First-principles data

Formula, Symmetry, Functional, Result
SrScAs, I4/mmm, r2SCAN+rVV10, site moments (Sr) 0.05 μB; site moments (Sc) 0.46 μB
HfTiMnIn, P4mm, DFT (r2SCAN), site moments (Hf) -0.36 μB; site moments (Ti) -0.95 μB; site moments (Mn) 2.69 μB